Simulation summary

crystal & symmetry & theory & result \\
\hline
C$_8$H$_2$Mn$_2$O$_6$ & R$\bar{3}$ & r²SCAN+rVV10 & O 2p orbital occupancy per atom 4.8; DOS-weighted average of E − E$_{VBM}$ over occupied O 2p states -5.14 eV \\
Hf$_3$NbIn$_2$ & Cmmm & r2SCAN & In 5p orbital occupancy per atom 2.4; centroid of the occupied In 5p PDOS (E$_F$ = 0) -2.47 eV \\
C$_6$H$_8$CdN$_6$O$_6$ & P2$_1$/c & r²SCAN+rVV10 & N 2p orbital occupancy per atom 3.6; DOS-weighted average of E − E$_{VBM}$ over occupied N 2p states -4.12 eV; H 1s orbital occupancy per atom 0.5; DOS-weighted average of E − E$_{VBM}$ over occupied H 1s states -6.88 eV \\
Ba4FeGa2S6F4 & Pnma & r2SCAN & Ba 5p orbital occupancy per atom 6.0; DOS-weighted average of E − E$_{VBM}$ over occupied Ba 5p states -12.54 eV; Fe 3d orbital occupancy per atom 6.3; DOS-weighted average of E − E$_{VBM}$ over occupied Fe 3d states -3.11 eV; Ga 4s orbital occupancy per atom 0.9; DOS-weighted average of E − E$_{VBM}$ over occupied Ga 4s states -8.59 eV \\
ScHfN & P3m1 & r2SCAN & Sc 3d orbital occupancy per atom 1.7; centroid of the occupied Sc 3d PDOS (E$_F$ = 0) -2.04 eV; Hf 5d orbital occupancy per atom 2.7; centroid of the occupied Hf 5d PDOS (E$_F$ = 0) -2.17 eV; N 2p orbital occupancy per atom 4.1; centroid of the occupied N 2p PDOS (E$_F$ = 0) -4.80 eV \\
Nd$_3$CoGaS$_7$ & P6$_3$ & r2SCAN & S 3p orbital occupancy per atom 4.7; DOS-weighted average of E − E$_{VBM}$ over occupied S 3p states -2.41 eV \\
1T-TaS$_2$ & - & r²SCAN+rVV10 & Ta 5d orbital occupancy per atom 3.8; S 3p orbital occupancy per atom 4.4; centroid of the occupied S 3p PDOS (E$_F$ = 0) -4.15 eV \\
La$_2$ScAg & P4mm & r2SCAN & Ag 4d orbital occupancy per atom 9.7; centroid of the occupied Ag 4d PDOS (E$_F$ = 0) -5.11 eV \\